* SrCuInS3 in P21/m, (001) surface plane, t_film = 8.1 Å: SevenNet-0 (machine-learned potential) specific surface energy 0.3 J/m2
* Pb2SeTe in Pmmn, (100) surface, 8.8 Å film: HSE12 (remark: doubtful: it includes the strain energy of another functional's geometry) specific surface energy 0.2 J/m2
* ScMnRh2 in Fm-3m, (110) surface plane, t_film = 6.5 Å: r2SCAN specific surface energy 1.9 J/m2
* La3BiSe2 in P-3m1, (10-10) surface plane, t_film = 11.4 Å: r²SCAN+D3(BJ)-ATM specific surface energy 1.1 J/m2
* BaIr2In5 in Immm, (100) surface plane, t_film = 10.9 Å: HSE06 (remark: doubtful: it includes the strain energy of another functional's geometry) specific surface energy 0.9 J/m2
* TiTaMo2 in Cmcm, (010) surface plane, t_film = 8.9 Å: PBEsol specific surface energy 2.6 J/m2
* Ni2In2Bi in P3m1, (11-20) surface plane, t_film = 8.8 Å: MS-PBEl (remark: doubtful: it includes the strain energy of another functional's geometry) specific surface energy 0.6 J/m2
* ordered InP0.25As0.25Sb0.5 in P3m1, (11-20) surface plane, t_film = 11.0 Å: MACE-MPA-0 (machine-learned potential) specific surface energy 0.3 J/m2
* BaZrNb2O8 in P-3m1, (11-20) surface plane, t_film = 8.8 Å: PBEsol specific surface energy 2.1 J/m2
* CoNi3Cu4 in R3m, (11-20) surface plane, t_film = 4.9 Å: EAM (force field) specific surface energy 1.9 J/m2
* V4Ru4Ni5 in I4/m, (100) surface plane, t_film = 13.8 Å: r2SCAN specific surface energy 3.0 J/m2
* Sc3Cu4Si2 in P-62m, (10-10) surface plane, t_film = 21.9 Å: PBEsol specific surface energy 2.0 J/m2
* Zn3Se2Te in Cc, (010) surface, 6.1 Å film: HSE12 (remark: doubtful: it includes the strain energy of another functional's geometry) specific surface energy 0.3 J/m2
* TaWGe in P-62m, (10-10) surface, 6.1 Å film: PET-MAD-S 1.6 (machine-learned potential) specific surface energy 2.6 J/m2
* NbSiSb in P4/nmm, (101) surface, 9.9 Å film: PBEsol specific surface energy 1.8 J/m2
* Cu2SiS2Se in Imm2, (010) surface plane, t_film = 16.5 Å: HSE06 specific surface energy 0.3 J/m2
* MnPtGe in P-6m2, (11-20) surface plane, t_film = 6.4 Å: PBEsol specific surface energy 1.5 J/m2
* TlNiGaF6 in P312, (11-20) surface plane, t_film = 5.2 Å: r²SCAN+rVV10 (remark: doubtful: it includes the strain energy of another functional's geometry) specific surface energy 0.6 J/m2
* NiGeP3 in Cc, (010) surface, 15.8 Å film: PET-OMat-S (machine-learned potential) specific surface energy 0.7 J/m2
* BaLa3 in P4/mmm, (110) surface plane, t_film = 5.2 Å: r²SCAN+SOC specific surface energy 0.6 J/m2
* CoPt2Al4 in R-3m, (10-11) surface plane, t_film = 10.7 Å: vdW-DF3-opt1 (remark: doubtful: it includes the strain energy of another functional's geometry) specific surface energy 2.0 J/m2
* WCo2Ni in I-4m2, (100) surface, 7.1 Å film: r2SCAN specific surface energy 3.0 J/m2
* Ir3Ga2Al in P4/mmm, (101) surface plane, t_film = 8.6 Å: PET-MAD-S 1.6 (machine-learned potential) specific surface energy 2.3 J/m2
* Sc4Pd2CuIn in R-3m, (10-10) surface plane, t_film = 6.8 Å: r2SCAN specific surface energy 1.4 J/m2